Relaxed structures from a DFT study of one B atom on free-standing monolayer h-BN with a four-atom hole (one N and its three neighbours)

They can include metastable forms, forms that only their symmetry keeps from distorting, and reference structures, such as a clean host or a free molecule. Many lattices were held, and may come from another functional. Learned potentials proposed many of the starting structures, and made any amorphous part.

A sheet (34 B and 35 N atoms, net moment 3 μB), relaxed in r2SCAN+rVV10:
69
Lattice="14.9898 0 0 -7.4949 12.9816 0 0 0 14" pbc="T T F"
N 2.534 0.041 7.008
N 5.003 0.032 6.996
N 7.494 0.029 6.985
N 9.985 0.032 6.983
N 12.455 0.042 6.982
B 3.734 0.759 6.997
B 6.246 0.752 6.986
B 8.741 0.752 6.982
B 11.254 0.759 6.983
N 1.266 2.169 7.008
N 3.763 2.204 6.991
N 6.25 2.196 6.981
N 8.737 2.196 6.98
N 11.224 2.204 6.987
N 13.721 2.169 7.006
B -0.002 2.82 7.011
B 2.507 2.891 7
B 5.003 2.916 6.987
B 7.494 2.914 6.982
B 9.984 2.916 6.987
B 12.48 2.891 7
N -2.501 4.343 7.01
N -0.001 4.321 7.017
N 2.498 4.344 7.006
N 4.998 4.361 6.991
N 7.494 4.361 6.989
N 9.989 4.361 6.996
B -1.24 5.051 7.017
B 1.237 5.051 7.014
B 3.743 5.069 7.001
B 6.245 5.075 6.994
B 8.742 5.075 6.997
B 11.244 5.069 7.007
N -3.745 6.515 7.015
N -1.248 6.505 7.02
N 1.245 6.505 7.015
N 3.743 6.515 7.006
N 6.243 6.523 7.002
N 8.744 6.522 7.007
B -2.492 7.233 7.019
B -0.001 7.23 7.017
B 2.489 7.233 7.01
B 4.986 7.23 7.005
B 7.494 7.229 7.008
B 10.001 7.23 7.014
N -4.988 8.679 7.019
N -2.496 8.68 7.019
N -0.001 8.676 7.013
N 2.494 8.68 7.006
N 4.985 8.679 7.005
N 7.494 8.685 7.013
B -3.735 9.415 7.018
B -1.245 9.404 7.013
B 1.243 9.404 7.005
B 3.732 9.416 7.001
B 6.223 9.366 7.007
B 8.764 9.366 7.018
N -1.247 10.844 7.005
N 1.245 10.844 6.995
N -6.217 10.854 7.019
N -3.742 10.853 7.015
N 3.74 10.854 6.993
N 6.214 10.855 7.001
B 7.493 11.214 7.009
B -4.965 11.641 7.014
B -2.491 11.577 7.005
B -0.001 11.569 6.995
B 2.488 11.577 6.989
B 4.963 11.642 6.991

A sheet (33 B and 35 N atoms), relaxed in r2SCAN+rVV10:
68
Lattice="14.9898 0 0 -7.4949 12.9816 0 0 0 14" pbc="T T F"
N 4.925 0.035 0.016
N 7.494 0.015 0.02
N 10.063 0.035 0.019
N 2.279 0.308 0.015
N 12.709 0.309 0.015
B 6.219 0.731 0.019
B 8.768 0.732 0.021
B 3.674 0.786 0.015
B 11.313 0.786 0.018
N 1.394 1.841 0.012
N 13.594 1.841 0.013
N 3.78 2.197 0.015
N 6.247 2.174 0.021
N 8.74 2.174 0.023
N 11.207 2.197 0.019
B -0.001 2.416 0.012
B 2.505 2.811 0.014
B 12.482 2.811 0.016
B 5.014 2.91 0.019
B 7.494 2.895 0.023
B 9.973 2.91 0.021
N -0.001 4.078 0.012
N 2.48 4.269 0.014
N 4.994 4.346 0.02
N 7.494 4.341 0.023
N 9.993 4.346 0.02
N 12.507 4.269 0.015
B -1.216 4.94 0.013
B 1.213 4.94 0.012
B 3.73 5.042 0.017
B 11.257 5.042 0.017
B 6.241 5.064 0.022
B 8.746 5.064 0.021
N -1.241 6.443 0.012
N 1.238 6.443 0.013
N -3.75 6.504 0.015
N 3.747 6.504 0.018
N 6.24 6.504 0.021
N 8.747 6.504 0.02
B -2.501 7.225 0.013
B -0.001 7.198 0.013
B 2.498 7.226 0.016
B 5.005 7.25 0.019
B 7.494 7.204 0.02
B 9.983 7.25 0.016
N 7.494 8.629 0.017
N -2.548 8.707 0.014
N -0.001 8.668 0.014
N 2.546 8.707 0.016
N 5.049 8.719 0.017
N 9.938 8.719 0.015
B -1.275 9.404 0.014
B 1.273 9.404 0.015
B 6.325 9.426 0.016
B 8.662 9.426 0.015
B -3.838 9.481 0.014
B 3.835 9.481 0.016
N -1.309 10.855 0.016
N 1.306 10.855 0.016
N 6.609 10.874 0.014
N 8.378 10.874 0.013
N -3.977 10.964 0.015
N 3.975 10.964 0.015
B -2.623 11.585 0.016
B -0.001 11.554 0.017
B 2.621 11.585 0.017
B -5.416 11.794 0.014
B 5.413 11.794 0.014
